First-principles data

We ran rev-vdW-DF2 on a MoSSe homobilayer stacked AbA AbA, atomic sequence S-Mo-Se-Se-Mo-S from the bottom (εxx = εyy = +2%, atomic planes listed from the bottom, A/B/C for anions and a/b/c for cations) (remark: not checked against measurements; sensitive to the choice of valence shells) and found that its relative stacking energy (AbA BcB set to zero) is 73.92 meV per unit cell and its interlayer separation measured between the facing planes of atoms is 3.801 Å.
When a bilayer of WSSe (S-W-Se from the bottom) on WSSe (Se-W-S from the bottom) midway between AbA BcB and AbA CaC stacking (at -4% biaxial strain, sites lettered from the bottom, anions in capitals) is calculated with rev-vdW-DF2 (remark: not checked against measurements; sensitive to the choice of valence shells), the relative stacking energy (AbA BcB set to zero) is 14.36 meV per unit cell and the interlayer separation measured between the facing planes of atoms is 3.173 Å.